At the r2SCAN+rVV10 level, an O atom (in C2H5O3Zn; bonded to 2 O) of the adsorbed product of the step O-ZnEt* + O3 → O-Zn(CH2CH2-OOOH)* (earlier: ZnEt2 binds at O-H and loses Et as C2H6) on hydroxyl-covered wurtzite-type ZnO(0001) bearing 5.6 bridge-bonded OH groups per square nanometer (adsorption density 0.92 nm⁻²) (remark: the slab has an unscreened polarization field; the product may have lower forms) shows an O-O bond length (min) of 1.42 angstrom, a d_max(O–O) of 1.47 angstrom and a vertical distance above the highest heavy atom of the adsorbate-free surface of 1.0 angstrom.
At the r2SCAN+rVV10 level, an O atom (in C9H17HfN2O3; bonded to 2 O) of the adsorbed product of the step O-Hf(C5H5)(NMe2)2* + O3 → O-Hf(C5H5)(NMe2)(NMeCH2-OOOH)* (earlier: HfCp(NMe2)3 binds at O-H and loses NMe2 as HNMe2) on hydroxylated m-HfO₂(-111) with terminal and bridging OH coverages of 2.3 and 2.3 nm⁻² (adsorption density 0.76 nm⁻²) (remark: the product may have lower forms) shows an O-O bond length (min) of 1.40 angstrom, a d_max(O–O) of 1.45 angstrom and a vertical distance above the highest heavy atom of the adsorbate-free surface of 1.7 angstrom.
According to r2SCAN+rVV10, an O atom (in C9H24HfN3O3; bonded to 2 O) of the adsorbed product of the step O-Hf(NEtMe)3* + O3 → O-Hf(NEtMe)2(NMeCHMe-OOOH)* (earlier: Hf(NEtMe)4 binds at O-H and loses NEtMe as HNEtMe) on α-cristobalite SiO₂(101) surface with 4.9 single silanol groups per nm² (adsorption density 0.61 nm⁻²) (remark: the product may have lower forms) has an O-O bond length (min) of 1.39 angstrom, a d_max(O–O) of 1.50 angstrom and a vertical distance above the highest heavy atom of the adsorbate-free surface of 2.6 angstrom.